Simulation summary

* tetragonal LiSr2PdH6 (P4/mmm, #123): phonons alone in r2SCAN, at 300 K electron mean free path λ at 300 K (r2SCAN) 5.7 nm
* PtTe (R-3m): phonons alone in r2SCAN, at 300 K electron mean free path λ at 300 K (r2SCAN) 9.7 nm